| Formula | Symmetry | Theory | Remark | DD-r2SCANH minimum direct gap minus fundamental gap [eV] |
|---|---|---|---|---|
| K3SmO3 | Imma | DD-r2SCANH | 4f levels left out | 0.00 |
| AgPO4 | C2/c, #15 | DD-r2SCANH with spin-orbit coupling | - | 0.01 |
| tetragonal zircon BiVO4 | I41/amd, #141 | DD-r2SCANH with spin-orbit coupling | - | 0.00 |
| strontium calcium oxide (SrCa2O3) | P-3m1, #164 | DD-r2SCANH with spin-orbit coupling | - | 0.31 |
| gallium titanium oxide (Ga2TiO5) | Pnma, #62 | DD-r2SCANH with spin-orbit coupling | - | 0.00 |
| lanthanum bismuth oxide (La3BiO7) | Cmcm, #63 | DD-r2SCANH with spin-orbit coupling | - | 0.25 |
| cesium lithium cadmium telluride (CsLiCdTe2) | I-4m2, #119 | DD-r2SCANH with spin-orbit coupling | - | 0.00 |
| δ1-LiZnPO4 | - | DD-r2SCANH with spin-orbit coupling | - | 0.00 |